{"compound": "ordered Ga0.25Al0.75N", "space_group": "Pm", "method": "r2SCAN meta-GGA", "remark": "signs depend on the cell's orientation", "electro-optical coefficient r33 [pm/V]": -0.11}
{"compound": "YAl7N8", "space_group": "Cm", "method": "r2SCAN meta-GGA", "remark": "signs depend on the cell's orientation", "electro-optical coefficient r51 [pm/V]": 0.16, "electro-optical coefficient r31 [pm/V]": -0.06, "electro-optical coefficient r62 [pm/V]": -0.03, "electro-optical coefficient r53 [pm/V]": 0.00}
{"compound": "Ca4Al6O12Te", "space_group": "I-43m", "method": "r2SCAN meta-GGA", "remark": "signs depend on the cell's orientation", "electro-optical coefficient r41 [pm/V]": 0.18}
{"compound": "MgBe2S3", "space_group": "Cc", "method": "r2SCAN meta-GGA", "remark": "signs depend on the cell's orientation", "electro-optical coefficient r13 [pm/V]": 0.06, "electro-optical coefficient r23 [pm/V]": 0.04}